Simulation summary

crystal & symmetry & case & theory & strain perpendicular to the (0001) plane [%] \\
\hline
GeSi$_3$Sn$_4$ & R3m, no. 160 & biaxial ε$_∥$ = -0.5%, (0001) plane & PBEsol & 0.343 \\
AlCCrTi & P$\bar{3}$m1, no. 164 & biaxial ε$_∥$ = +2%, (0001) plane & PBE & -1.132 \\
6H-SiC & P63mc & +1% biaxial strain in the (0001) plane & PBE & -0.186 \\
BaHfNi4Al6 & P6/mmm & -1.2% biaxial strain in the (0001) plane & PBEsol & 0.779 \\
wurtzite InSb & - & biaxial ε$_∥$ = +0.8%, (0001) plane & PBE & -0.371 \\
GeSe$_3$Sn$_2$ & P$\bar{3}$m1, no. 164 & biaxial ε$_∥$ = -2.25%, (0001) plane & PBE & 2.098 \\
AlGaNP & P3m1, no. 156 & biaxial ε$_∥$ = -0.8%, (0001) plane & PBE & 0.356 \\
α-GaPO4 & P3121 & +1.2% biaxial strain in the (0001) plane & LDA & -0.564 \\
Se$_6$Sn$_2$Ta & P$\bar{3}$m1, no. 164 & biaxial ε$_∥$ = +1%, (0001) plane & PBE+D3(BJ) & -0.712 \\
Al2SeS & P-6m2 & +1.5% biaxial strain in the (0001) plane & PBE+D3(BJ) & -0.821 \\
C$_9$Si$_3$Sn$_4$ & P3m1, no. 156 & biaxial ε$_∥$ = +1.6%, (0001) plane & rVV10 & -0.238 \\
Cd5SeTe4 & R3m & -1.6% biaxial strain in the (0001) plane & PBEsol & 1.380 \\
O$_9$Ta$_2$Zn$_4$ & P$\bar{3}$c1, no. 165 & biaxial ε$_∥$ = -0.5%, (0001) plane & r2SCAN & 0.381 \\
GeSi$_3$ & P3m1, no. 156 & biaxial ε$_∥$ = +3%, (0001) plane & PBE & -0.803 \\
Se$_5$Te$_3$W$_4$ & P3m1, no. 156 & biaxial ε$_∥$ = +0.75%, (0001) plane & PBE+D3(BJ) & -0.307 \\
ZrTi3MoN5 & R3m & -1.6% biaxial strain in the (0001) plane & PBEsol & 1.394 \\
C$_4$GeHf$_2$Si$_3$ & R3m, no. 160 & biaxial ε$_∥$ = +3%, (0001) plane & rev-vdW-DF2 & -1.487 \\
Al$_7$GaN$_8$ & P3m1, no. 156 & biaxial ε$_∥$ = -2.25%, (0001) plane & PBE & 1.148 \\
AlLa$_2$LuO$_6$ & R$\bar{3}$, no. 148 & biaxial ε$_∥$ = -0.75%, (0001) plane & PBE & 0.574 \\
MgO$_2$Zn & P3m1, no. 156 & biaxial ε$_∥$ = +1%, (0001) plane & PBE & -1.080 \\
Al$_4$SSe$_3$ & P3m1, no. 156 & biaxial ε$_∥$ = +1.6%, (0001) plane & PBE+D3(BJ) & -0.892 \\
MoS$_3$SeTa & P3m1, no. 156 & biaxial ε$_∥$ = -1%, (0001) plane & PBE+D3(BJ) & 0.293 \\
S$_5$Se$_3$Sn$_4$ & R3m, no. 160 & biaxial ε$_∥$ = -0.8%, (0001) plane & LDA & 0.357 \\
Al$_4$As$_3$P & R3m, no. 160 & biaxial ε$_∥$ = -3%, (0001) plane & PBEsol & 1.738 \\